ZnPt$_2$Pd (#65) | r2SCAN meta-GGA | formation energy: -0.4 eV/atom
GaSb$_4$F$_{13}$ (#82) | HSE06 hybrid DFT | theoretical least direct gap: 5.91 eV | theoretical band gap with spin-orbit coupling: 5.73 eV | theoretical least direct gap with spin-orbit coupling: 5.86 eV
Cs$_3$Sb$_2$Br$_9$ (#164) | r2SCAN+rVV10 | nearest neighbours (Sb–Br): 2.67 Å | nearest neighbours (Cs–Br): 3.90 Å
Tl4GaBr5 (I4/mmm) | r2SCAN+rVV10 shifted to the HSE06 gap | theoretical onset above band gap: 0.03 eV | onset of direct absorption at 10 per μm: 3.55 eV | direct absorption at 589 nm: 0.00 per μm | efficiency of an ideal solar cell 0.5 μm thick by direct absorption: 10.5 %
ScMnCu4Al2 (P4/mmm) | r2SCAN meta-GGA | plasma frequency: 4.78 eV | rms Fermi velocity: 6.23 ×10⁵ m/s | resistivity times mean free path: 14.3 ×10⁻¹⁶ Ω m² | lowest plasma frequency: 4.29 eV | highest plasma frequency: 5.01 eV | resistivity times mean free path along best axis: 13.4 ×10⁻¹⁶ Ω m²
Rh$_2$FeZr$_5$ (#55) | r2SCAN meta-GGA | interband ε2 (0.5 eV): 90 | interband ε2 (0.75 eV): 61 | interband ε2 (1 eV): 39 | interband ε2 (1.25 eV): 32 | interband ε2 (1.5 eV): 30 | interband ε2 (2 eV): 26
Al$_3$Pt$_4$Mn (#166) | r2SCAN meta-GGA | formation energy: -0.9 eV/atom
V$_2$Ta$_2$SrO$_{11}$ (#8) | r2SCAN meta-GGA | field gradient Vzz (Sr): -6.20 ×10²¹ V/m² | field gradient's asymmetry (Sr): 0.69 | quadrupole coupling size (Sr): 45.7 MHz | highest NQR line (Sr): 7.31 MHz
Zn$_2$CaSi$_2$ (#129) | r2SCAN meta-GGA | field gradient Vzz (Ca): 1.09 ×10²¹ V/m² | field gradient's asymmetry (Ca): 0.00 | quadrupole coupling size (Ca): 1.08 MHz | highest NQR line (Ca): 0.231 MHz
In$_7$Rh$_4$La$_3$ (#12) | r2SCAN meta-GGA | reflectance (450 nm): 50 % | reflectance (550 nm): 56 % | reflectance (633 nm): 60 % | reflectance (650 nm): 60 %
OsY$_6$O$_{12}$ (#148) | r2SCAN meta-GGA | electron density of states mass: 5.3 m_e | effective density of conduction states at 300 K: 3e+20 per cm³ | distance to the next conduction band of its spin: 0.59 eV | hole density of states mass: 16 m_e | effective density of valence states at 300 K: 1.5e+21 per cm³ | distance to the next valence band of its spin: 0.08 eV
BaAs$_2$Se$_4$ (#9) | r2SCAN+rVV10 | gap slope with pressure: -241 meV/GPa | theoretical gap slope with log volume: 5.03 eV | theoretical least direct gap slope with log volume: 3.47 eV | hydrostatic bulk modulus: 20.9 GPa
BiSnAu$_4$La$_2$ (#164) | r2SCAN meta-GGA | electrons per atom (filled shells, La 5d): 2.2 | band centre from the Fermi level (filled shells, La 5d): -2.67 eV | electrons per atom (filled shells, La 4f): 0.2 | band centre from the Fermi level (filled shells, La 4f): -2.32 eV | electrons per atom (filled shells, Au 5d): 9.6 | band centre from the Fermi level (filled shells, Au 5d): -4.56 eV
Tc$_2$Th (#194) | r2SCAN meta-GGA | formation energy: -0.1 eV/atom
Sc2In (P-62m) | r2SCAN meta-GGA | states at the Fermi level per eV per atom of its element (Sc 3d): 0.84 | states at the Fermi level per eV per atom of its element (In 5s): 0.012 | states at the Fermi level per eV per atom of its element (In 5p): 0.18
Sr2NiIrAl4 (Amm2) | r2SCAN meta-GGA | width of hyperbolic range: 0.00 eV | mean interband ε2 from 800 to 2500 nm: 34
SmNi2Ge2 (No. 139) | r2SCAN meta-GGA | permittivity at 633 nm (ε1): 0.73 | permittivity at 633 nm (ε2): 9.1
Pt$_6$MgLa$_2$B (#166) | r2SCAN meta-GGA | permittivity at 633 nm (ε1): 5.9 | permittivity at 633 nm (ε2): 21
Zr6RhAu (Pm-3) | r2SCAN meta-GGA | plasma frequency: 3.72 eV | rms Fermi velocity: 2.88 ×10⁵ m/s | resistivity times mean free path: 11.3 ×10⁻¹⁶ Ω m²
tetragonal perovskite CoBiO$_3$ | r2SCAN+U shifted to the HSE06 gap | refractive index at 589 nm (across c): 2.47 | refractive index at 589 nm (along c): 2.61
CoWV$_6$ (#200) | r2SCAN meta-GGA | theoretical band gap: 0.0 eV
TiSc$_3$C$_2$Se$_2$ (#156) | r2SCAN meta-GGA | nearest neighbours (Ti–C): 2.24 Å | nearest neighbours (Sc–C): 2.31 Å | nearest neighbours (Ti–Se): 2.64 Å | nearest neighbours (Sc–Se): 2.72 Å
C12H9F3N2Si (P-1) | r2SCAN+rVV10 shifted to the HSE06 gap | theoretical onset above band gap: 0.12 eV | onset of direct absorption at 10 per μm: 2.54 eV | direct absorption at 589 nm: 0.00 per μm | efficiency of an ideal solar cell 0.5 μm thick by direct absorption: 11.5 %
BaRb$_4$Si$_3$O$_9$ (#40) | r2SCAN meta-GGA | distance to the next valence band: 0.00 eV
PtSrGeSi (#63) | r2SCAN meta-GGA | volume: 21 Å³/atom
Nb$_2$TiO$_7$ (#8) | r2SCAN meta-GGA | electrons per atom (filled shells, Ti 3d): 1.9 | band centre from the valence band top (filled shells, Ti 3d): -3.02 eV | electrons per atom (filled shells, Nb 4d): 2.5 | band centre from the valence band top (filled shells, Nb 4d): -3.83 eV | electrons per atom (filled shells, O 2p): 4.8 | band centre from the valence band top (filled shells, O 2p): -2.45 eV
layered RhLiO$_2$ (#166) | r2SCAN meta-GGA | field gradient Vzz (Li): 0.089 ×10²¹ V/m² | field gradient's asymmetry (Li): 0.00 | quadrupole coupling size (Li): 0.086 MHz | highest NQR line (Li): 0.043 MHz | field gradient Vzz (Rh): 0.68 ×10²¹ V/m² | field gradient's asymmetry (Rh): 0.00
2H-MoSeS (P63mc) | r2SCAN+rVV10 shifted to the HSE06 gap | refractive index at 589 nm (across c): 5.11 | refractive index at 589 nm (along c): 3.32
PbLa$_2$Se (#141) | r2SCAN+rVV10 | reflectance (450 nm): 34 % | reflectance (550 nm): 36 % | reflectance (633 nm): 34 % | reflectance (650 nm): 34 %
Rh2AuAl8 (C2/m) | r2SCAN meta-GGA (remark: metallic, and in good metals electrons carry most of the heat) | bulk over shear modulus: 2.24 | longitudinal sound speed: 5.93 km/s | transverse sound speed: 3.14 km/s | mean sound speed: 3.51 km/s | Debye temperature: 420 K | minimum lattice thermal conductivity: 1.1 W/(m K)
SrAsH (#160) | r2SCAN meta-GGA | electron density of states mass: 1.0 m_e | effective density of conduction states at 300 K: 2.5e+19 per cm³ | distance to the next conduction band: 3.03 eV | hole mass: 0.46 m_e | hole density of states mass: 0.70 m_e | effective density of valence states at 300 K: 1.5e+19 per cm³
Os4Al13 (C2/m) | r2SCAN meta-GGA | mean Bader charge (Os): -5.76 e | mean Bader charge (Al): 1.77 e